First-principles data

1. single N2 molecule in an interstitial position in amorphous 1:5 Ga-Zn oxide, mean over sites beside voids: r2SCAN (remark: a learned potential made the glass; not checked against measurements; a lower hop is often missed; one hop doesn't show how mobile it is) lowest single-hop barrier (charge 0, N2 moves to another place) 1.48 eV
2. F on O's site in amorphous In-Ga-Zn oxide (In:Ga:Zn = 3:2:1), mean over sites: r2SCAN (remark: a learned potential made the glass; not checked against measurements; a lower hop is often missed; one hop doesn't show how mobile it is) lowest single-hop barrier (charge +1, F moves to another place) 1.47 eV
3. Cl occupying the oxygen site in amorphous 2:1:1 In-Ga-Zn oxide, mean over sites: HSE06 (remark: a learned potential made the glass; not checked against measurements; a lower hop is often missed; one hop doesn't show how mobile it is) lowest single-hop barrier (charge +1, Cl moves to another place) 1.74 eV
4. H interstitial in 3:1:2 (In:Al:Zn) amorphous In-Al-Zn oxide, mean over 7 sites with 3 In around the hydroxyl's O: HSE06 (remark: a learned potential made the glass; not checked against measurements) lowest single-hop barrier (charge +1, the proton moves to another O) 0.64 eV
5. Cl_i in a-InGaZnO4 (quench rate 3 K/ps), mean over sites: DD-PBE0 (remark: a learned potential made the glass; not checked against measurements; a lower hop is often missed; one hop doesn't show how mobile it is) lowest single-hop barrier (charge -1, Cl moves to another place) 1.15 eV
6. a-In-Ga-O (In:Ga = 1:1) containing an O_i defect, mean over sites: r2SCAN (remark: a learned potential made the glass; not checked against measurements; it may sooner change its charge at some sites; a lower hop is often missed) lowest single-hop barrier (charge -2, the spare oxide ion moves on) 0.85 eV
7. F on O's site in amorphous Ga-Zn oxide (Ga:Zn = 1:2), mean over sites: r2SCAN (remark: a learned potential made the glass; not checked against measurements; a lower hop is often missed; one hop doesn't show how mobile it is; the sites that gave a value needn't be typical) lowest single-hop barrier (charge +1, F moves to another place) 1.66 eV
8. O vacancy with one H inside, in amorphous InSnO (cation ratio In:Sn = 5:1), mean over sites: HSE06 (remark: a learned potential made the glass; not checked against measurements; in r2SCAN it would probably ionise first at most sites) lowest single-hop barrier (charge +1, H moves among the metals) 1.62 eV
9. interstitial Cl in amorphous In-Zn oxide (In:Zn = 2:1), mean over sites: r2SCAN (remark: a learned potential made the glass; not checked against measurements; a lower hop is often missed; one hop doesn't show how mobile it is) lowest single-hop barrier (charge -1, Cl moves to another place) 1.45 eV
10. interstitial F in amorphous In-Ga-Zn oxide (In:Ga:Zn = 3:1:2), mean over sites: DD-PBE0 (remark: a learned potential made the glass; not checked against measurements; a lower hop is often missed; one hop doesn't show how mobile it is) lowest single-hop barrier (charge -1, F moves to another place) 1.03 eV
11. chlorine substituting for oxygen in amorphous indium zinc oxide with In:Zn = 5:1, mean over sites: HISS (remark: a learned potential made the glass; not checked against measurements; a lower hop is often missed; one hop doesn't show how mobile it is) lowest single-hop barrier (charge +1, Cl moves to another place) 1.99 eV
12. O interstitial in 1:1:4 (In:Ga:Zn) amorphous In-Ga-Zn oxide, mean over sites: HSE06 (remark: a learned potential made the glass; not checked against measurements; it may sooner change its charge at some sites; a lower hop is often missed) lowest single-hop barrier (charge -2, the spare oxide ion moves on) 0.71 eV